Simulation summary

β-Si3N4(10-10), initially bare, with 2 N replaced by 3 O at 0.8 per nm², recoil ejection of Si from the surface, Si kicked along the outward surface normal with 22.26 eV, bonded by 3 Si-N and 1 Si-O bonds, 2.20 Å beneath the topmost atom, 1.32 nm² supercell, T = 0 K, single trajectory
functional: r2SCAN molecular dynamics
magnetic moment within the Si's atomic spheres (at 4.44 fs): 0.00 μB
magnetic moment within the Si's atomic spheres (at 9.16 fs): 0.16 μB
magnetic moment within the Si's atomic spheres (at 13.32 fs): 0.29 μB
magnetic moment within the Si's atomic spheres (at 18.73 fs): 0.03 μB
magnetic moment within the Si's atomic spheres (at 23.74 fs): 0.00 μB
magnetic moment within the Si's atomic spheres (at 30.65 fs): 0.00 μB